{"compound": "Sr2YAgTe4", "space_group": "P2/m", "method": "r2SCAN+SOC", "V/N [Å³ per atom]": 33.3}
{"compound": "Sn2CdBr6", "space_group": "#12", "method": "HSE", "m_e* [m₀]": 0.54}
{"compound": "PtSrO3", "space_group": "#182", "method": "AM05", "hole conductivity effective mass (directional harmonic mean) [m₀]": 2.159}
{"compound": "AgTi3", "space_group": "#223", "system": "(001) plane strained biaxially by -3%, remaining dimensions unchanged", "method": "r²SCAN", "remark": "without LO-TO splitting", "highest-frequency Γ mode without LO–TO splitting [cm⁻¹]": 318}
{"compound": "Cs6OTe2", "space_group": "#164", "method": "TASK", "m_e* [m₀]": 0.49}
{"compound": "ordered In0.25Ga0.5Al0.25Sb", "space_group": "#38", "system": "under biaxial strain of -2% in the (100) plane", "method": "r²SCAN", "longest Al bond length in the first coordination shell [Å]": 2.697, "out-of-plane strain normal to (100) [%]": 1.319}
{"compound": "GaS", "space_group": "#166", "method": "HSE06+D3(BJ)", "remark": "doubtful: it includes the strain energy of another functional's geometry", "ΔE_f [eV atom⁻¹]": -0.82, "observed": "GaS (P63/mmc): formation enthalpy = -209.2 kJ/mol (298 K)"}
{"compound": "InCuPt2", "space_group": "#139", "method": "r²SCAN", "unit-cell parameter a [Å]": 4.063, "lattice constant c [Å]": 7.468, "density [g/cm³]": 15.31, "mean NN distance [Å]": 2.759, "shortest interatomic distance involving Pt [Å]": 2.759}
{"compound": "TaBiCaBaO6", "space_group": "#8", "method": "HSE", "V/N [Å³ per atom]": 14.9}
{"compound": "Hf2N2Se", "space_group": "#164", "method": "GGA-PBEsol", "V/N [Å³ per atom]": 14.6}
{"compound": "Sc2LuAlO6", "space_group": "R-3", "method": "GGA-PBEsol", "V/N [Å³ per atom]": 11.4}
{"compound": "Cd2ZnSe3", "space_group": "#156", "system": "under uniaxial strain of -3% in the [0001] direction", "method": "Stillinger-Weber (force field)", "lowest optical phonon frequency at Γ (imaginary shown as negative) [cm⁻¹]": 34.91}
{"compound": "CrPbF6", "space_group": "#166", "method": "MACE-MPA-0 (machine-learned potential)", "elastic stiffness c11 [GPa]": 60.78, "elastic stiffness c12 [GPa]": 75.43, "elastic stiffness c13 [GPa]": 44.94, "elastic stiffness c33 [GPa]": 81.63, "elastic stiffness c44 [GPa]": 13.75}
{"compound": "NbY6O12", "space_group": "#148", "method": "optB88-vdW", "DOS within ~0.4 eV of E_F [states/eV per atom]": 0.606}
{"compound": "Hg5CdS2Se4", "space_group": "#1", "system": "under biaxial strain of -0.5% in the (001) plane", "method": "GGA-PBEsol", "strain-induced change in total energy [meV atom⁻¹]": 0.326, "avg. in-plane stress (+ = tension) [GPa]": -0.385}
{"compound": "TaAlBa2O6", "space_group": "#225", "system": "under uniaxial strain of +0.5% in the [001] direction", "method": "r²SCAN", "V/N [Å³ per atom]": 12.7}